First-principles data

Crystal  Case  Method  Remark  Effective correlation energy U (charge +2) [eV]
a Ga vacancy near the interface of pseudomorphic Al0.25Ga0.75N on GaN(0001)  1.0 Å into the Al0.25Ga0.75N from interface 2, the N face, (000-1), of GaN against Al0.25Ga0.75N, at a site bonded to 4 N  r²SCAN  one site in one model; the defect moves or rebonds away from this site; not converged with the cell's size; a broken-symmetry spin state; the same calculation in HSE06 missed its lab check  -0.77